crystal  space group  system  theory  remark  result
hexagonal BaZnGa  #194  -  HISS  -  density of states within about 0.4 eV of the Fermi level 0.702 states/eV per atom
rutile IrO2  -  point defect Nb_{Ir}, on 1 of 8 sublattice sites  HSE06 hybrid DFT  -  density of states within about 0.4 eV of the Fermi level 0.302 states/eV per atom
Pt  -  -  WC  -  density of states within about 0.4 eV of the Fermi level 1.553 states/eV per atom
monoclinic V5Mo7  #12  -  HSE12s  -  density of states within about 0.4 eV of the Fermi level 0.595 states/eV per atom
hexagonal Sr5Ga5Bi  #187  point defect In_{Bi}, on 1 of 4 sublattice sites  SG4  -  density of states within about 0.4 eV of the Fermi level 0.345 states/eV per atom
Sr2MgAg3Al4  P-4m2  neutral Ag interstitial, 30-atom cell  r2SCAN meta-GGA  -  density of states within about 0.4 eV of the Fermi level 0.464 states/eV per atom
tetragonal HfPt9Sn2  #123  -  r2SCAN meta-GGA  -  density of states within about 0.4 eV of the Fermi level 0.295 states/eV per atom
orthorhombic La2Cu2O5  #55  point defect Cd_{Cu}, on 1 of 8 sublattice sites  r2SCAN+rVV10  -  density of states within about 0.4 eV of the Fermi level 0.218 states/eV per atom
URuGa5  P4/mmm  -  DFT (PBEsol)  -  density of states within about 0.4 eV of the Fermi level 0.837 states/eV per atom; largest spin moment on one atom 1.645 μB
monoclinic TaNbNiSi2  #8  -  r2SCAN meta-GGA  -  density of states within about 0.4 eV of the Fermi level 0.288 states/eV per atom; shear modulus (Hill average) 139.9 GPa; Young's modulus (Hill average) 347.4 GPa; energy of mixing from Nb2NiSi2 and Ta2NiSi2 in the Immm structure -1.473 meV/atom; Poisson's ratio (Hill average) 0.242; longitudinal speed of sound in a polycrystal 6.681 km/s
Ga5NAs4  Imm2  -  SG4  -  density of states within about 0.4 eV of the Fermi level 0.035 states/eV per atom
Hf2TiVN4  R-3m  O substituting for N (next to 3 Hf and 3 V), 25% O  DFT (PBEsol)  -  density of states within about 0.4 eV of the Fermi level 0.500 states/eV per atom; spin polarisation near the Fermi level 12.82 %; net spin moment of the cell 0.887 μB; largest spin moment on one atom 0.739 μB
rhombohedral Mg4PdAg2  #166  point defect Hg_{Ag}, on 1 of 8 sublattice sites  r2SCAN meta-GGA  -  density of states within about 0.4 eV of the Fermi level 0.302 states/eV per atom
tetragonal Li4IrO5  #87  point defect F_{O} (next to 1 Ir and 5 Li), 20% F doping  HSE06 hybrid DFT  -  density of states within about 0.4 eV of the Fermi level 0.211 states/eV per atom
tetragonal PtPd6Au  #123  neutral point defect V_{Pd} (next to 4 Au and 8 Pd), 32-atom supercell  mBEEF  -  density of states within about 0.4 eV of the Fermi level 1.425 states/eV per atom
Y2Pd2Al  P4/mbm  neutral H interstitial, 30-atom cell  HSE06 hybrid DFT  -  density of states within about 0.4 eV of the Fermi level 0.467 states/eV per atom
tetragonal Mg4Ag3Ga  #123  -  r2SCAN+rVV10  -  density of states within about 0.4 eV of the Fermi level 0.281 states/eV per atom
NbPd9Al2  P4/mmm  In substituting for Pd (site 2 of 4), 1 in 36  r2SCAN meta-GGA  -  density of states within about 0.4 eV of the Fermi level 0.232 states/eV per atom
Ca2Zn4Ga3Si  P-4m2  neutral Ca vacancy, 30-atom cell  r2SCAN meta-GGA  doubtful  density of states within about 0.4 eV of the Fermi level 0.323 states/eV per atom
monoclinic La2NiPdZn  #8  -  HSE12  -  density of states within about 0.4 eV of the Fermi level 0.498 states/eV per atom; energy of mixing from La2Ni2Zn and La2Pd2Zn in the Immm structure 5.701 meV/atom
tetragonal Rh4GaAl3  #123  point defect Ru_{Rh}, on 1 of 16 sublattice sites  HSE06 hybrid DFT  -  density of states within about 0.4 eV of the Fermi level 0.170 states/eV per atom
orthorhombic InB4P5  #44  point defect Si_{In}, on 1 of 5 sublattice sites  HSE06 hybrid DFT  -  density of states within about 0.4 eV of the Fermi level 0.081 states/eV per atom
B2 TiRu  -  point defect Sc_{Ru}, 12.5% Sc doping  DFT (PBEsol)  -  density of states within about 0.4 eV of the Fermi level 0.633 states/eV per atom
HfVS2Se2  -  two-dimensional structure  HSE06 hybrid DFT  -  density of states within about 0.4 eV of the Fermi level 0.084 states/eV per atom; spin polarisation near the Fermi level 34.87 %; largest spin moment on one atom 1.320 μB